According to LAK ΔSCF on r2SCAN geometries, an In atom (neighbours O at 2.06, 2.08 and 2.14 Å; H at 1.71 Å; nearest metal Zn at 3.16 Å; 1.71 Å from the defect) at interstitial H (charge -1; as H on metal; nearest metals In at 1.7 Å, Zn at 2.8 Å, Ga at 3.6 Å and Ga at 3.8 Å) in InGaZnO4 (amorphous, low density, 4.75 g/cm³) (remark: not checked against measurements; a learned potential made the glass; usually not the lowest form at this charge; without the cell's charged background, about 0.2 eV higher per unit of positive charge) has a core-level In 3d binding-energy shift (relative to its element's mean in the defect-free film) of -0.30 eV.
According to r²SCAN, a vacancy–P defect pair (V(O)–P(Si)) in quartz (SiO2) in P3_221 (in the q = +1 charge state) (remark: such values missed their lab check) has an initial-state O 1s binding-energy shift from the perfect crystal (mean over 2 atoms 1.9 Å from the defect's centre) of 2.25 eV, an initial-state O 1s binding-energy shift from the perfect crystal (one atom 2.0 Å from the defect's centre) of 2.20 eV, an initial-state O 1s binding-energy shift from the perfect crystal (one atom 2.6 Å from the defect's centre) of 1.21 eV, an initial-state O 1s binding-energy shift from the perfect crystal (one atom 2.7 Å from the defect's centre) of 1.22 eV, an initial-state O 1s binding-energy shift from the perfect crystal (one atom 2.9 Å from the defect's centre) of 1.30 eV and an initial-state O 1s binding-energy shift from the perfect crystal (mean over 2 atoms 3.4 Å from the defect's centre, the lower in value of 2 sorts there) of 0.75 eV.
According to r²SCAN, an Au interstitial defect (Au(i)) in monoclinic HfO2 (in the q = +3 charge state) has a Bader charge of O (one atom 3.3 Å from the defect's centre) of -1.35 e and a Bader charge of O (mean over 2 atoms 4.5 Å from the defect's centre) of -1.32 e.
At the optB88-vdW//rev-vdW-DF2 level, cyclo[C(C(CH3)2)CHCHC(CH3)(O)CHCH](ads) + O(ads) → cyclo[C(C(CH2)(CH3))CHCHC(CH3)(O)CHCH](ads) + OH(ads) on Ru(10-11) (remark: not checked against measurements) shows a reaction energy (each species adsorbed separately) of 0.12 eV.
According to PBEsol on HSE06 geometries, a H–N defect pair (H(i)–N(O)) in beta-Ga2O3 (charge +1, spin 1/2, on the O site with 3 Ga at a mean 1.87 Å, about C1 symmetry, nucleus: Ga with 4 O at 1.81 to 1.88 Å, 3.4 Å from the atom with the most spin) (remark: this charge is never the stable one; the isotropic part lacks core polarization) has an isotropic ⁶⁹Ga hyperfine coupling a of -9.66 MHz and an axial ⁶⁹Ga hyperfine coupling b (A∥ = a + 2b) of 0.46 MHz.
At the rev-vdW-DF2 level, migration of the C atom from a deeper site toward the Si-terminated (111) surface of CoSi2 (from the preferred subsurface site in the top 2.58 Å to the preferred adsorption site, at 2.0 C atoms per nm²) (remark: not checked against measurements; the thin clean slab is slightly more stable with its upper planes slid) shows an overall barrier (without zero-point energy) of 0.35 eV, a zero-point correction to the barrier of -0.03 eV and a rate prefactor (300 °C) of 7.4e+12 s⁻¹.
According to optB88-vdW//rev-vdW-DF2, the reaction TaCp(CO)4(g) + 5/3 [AlH(CH3)2]3(g) → Al3Ta(s) + 2 Al(CH3)3(g) + CpH(g) + 4 CO(g) + 4 CH4(g) (remark: this method missed its lab check, putting depositions too far uphill) has an electronic reaction energy of 2.79 eV, a reaction free energy with each gas at 1 bar (200 °C) of -2.45 eV, a reaction free energy with each gas at 1 bar (300 °C) of -3.52 eV and a reaction free energy with each gas at 1 bar (400 °C) of -4.56 eV.
According to RPBE//r2SCAN+rVV10, the reaction BuSH → SBu* + H* (by S-H scission; BuSH = butanethiol) on bare W(110) slab (1.13 nm² of surface per supercell) (remark: not checked against measurements) has a reaction energy (from the separated reactants to the adsorbed products) of -2.27 eV.
According to rev-vdW-DF2, hydrogen transfer from adsorbed CH2C to the N-terminated ε-TaN(10-11) surface to form adsorbed CHC (remark: not checked against measurements) has a reaction energy (each species adsorbed separately) of -0.48 eV.
At the r²SCAN level, the recoil ejection of H from the surface of hydrogen-terminated silicon (110) surface with one H on each topmost atom (momentum imparted along the outward normal to the topmost atom, H, held to the surface by 1 H-Si bond, 1.25 nm² surface cell at 0 K) (remark: Bader's method divides the host's own bonds unreliably) shows a mean Bader charge of the Si bonded to it (before the kick) of 0.54 e.
At the r²SCAN level, a Zn atom (bonded to 3 O; to 4 O without the defect; 3.90 Å from the defect) at an O vacancy (charge 0; the missing O was bonded to 4 Zn; nearest metals Zn at 1.5 Å, Zn at 1.6 Å, Zn at 2.3 Å, Zn at 2.4 Å and Zn at 3.6 Å) in amorphous Ga-Zn oxide (Ga:Zn = 1:5) (remark: such values missed their lab check; a learned potential made the glass) shows a quadrupole coupling C_Q of ⁶⁷Zn of 45.2 MHz and a field-gradient asymmetry η of 0.59.
At the rev-vdW-DF2 level, NHNH adsorbed on Mo(321) (remark: this method missed its lab check) shows an adsorption energy (negative if bound) of -3.59 eV and a formation energy (against NH3(g) and H2(g)) of -0.34 eV.
According to HSE, substitutional B on the Si site (B(Si)) in 4H-SiC (global-minimum configuration found for each charge state) (remark: it may have changed its form; not checked against measurements) has a change in formation energy at -2% biaxial strain in the (001) plane (charge 0) of -370 meV.
According to RPBE//rev-vdW-DF2, the reaction AlClI3(a) → AlClI2(a) + I(a) on Al-terminated γ-TiAl(110) (remark: this method puts whole depositions too far uphill; a bond is so stretched that an adsorbate may be little more than its pieces) has a reaction energy (each species adsorbed separately) of -1.17 eV.
At the ωB97M-V//PBE0-D3(BJ) in PySCF level, the gas-phase reaction Rh(hfac)(C2H4)2 → Rh(C2H4)2 + hfac (hfac: hexafluoroacetylacetonato) (remark: not checked against measurements; unsure, as CCSD(T) disagrees) shows a bond dissociation enthalpy at 298 K of 387.5 kJ/mol.
According to HISS, fluorine interstitial defect in amorphous In-Ga-Zn oxide of metal composition In:Ga:Zn = 2:1:1 (fluoride site at q = -1, F–In bond lengths 2.14 and 2.22 Å, Fermi level at the CBM, referenced to ½F2) (remark: a learned potential made the glass; not checked against measurements; one site in one model) has a formation energy (charge -1) of -3.71 eV.
At the HSE06-D3(BJ)//r2SCAN+rVV10 level, an inhibitor layer of 2,2,6,6-tetramethyl-3,5-heptanedione (enol) (bound by Hthd + NH2* → C11H19O2* + NH3) on amorphous Si3N4 with 4.3 NH2 and 4.3 NH per nm² (1.16 nm² cell) (remark: r2SCAN+rVV10 missed its lab check on layers' densities and losses; one patch of a glass that a learned potential made; the slab has a lower form; this layer may not form) shows a reaction energy per added molecule (from 0 to 0.9 per nm²) of -0.60 eV, a reaction energy per added molecule (from 0.9 to 1.7 per nm²) of -0.48 eV and a reaction energy per added molecule (from 1.7 to 2.6 per nm²) of 3.66 eV.
At the ωB97X-D3(BJ) level, the gas-phase abstraction Ru(cymene)(chd) + OH → Ru(cyclo[C(CH(CH3)2)CHCHC(CH2)CHCH])(chd) + H2O (chd: 1,3-cyclohexadiene, cymene: p-cymene) shows a Hirshfeld charge on the Ru in the first product of 0.33 e, a O-H distance (new bond in the second product) of 0.96 Å, a O-H Mayer bond order (new bond in the second product) of 1.00 and a Hirshfeld charge on the O in the second product of -0.33 e.
According to ωB97M(2) with measured sublimation enthalpies and rev-vdW-DF2's formation energy of the solid, the reaction Nb(CH3)3Cl2(g) + 3/2 Si2H6(g) → NbSi2(s) + SiCl2(g) + 3 H2(g) + 3 CH4(g) (remark: the same calculation in ωB97M-V missed its lab check) has a reaction enthalpy at 298 K of -4.13 eV.
At the ωB97M-V/SMD//B3LYP-D4 level, the first intermediate along the reaction coordinate for breaking the Si-N bond of SiF3-NH2 (a cluster representing silicon nitride) with HF2⁻ in aqueous medium (3 further explicit waters, etchant at 1 mol/L, associative path; at this point: adduct) shows a Si-N Wiberg bond order (bond to the leaving group) of 0.77, an intrinsic atomic orbital charge on the central Si of 2.00 e and an intrinsic atomic orbital charge on the leaving N of -1.03 e.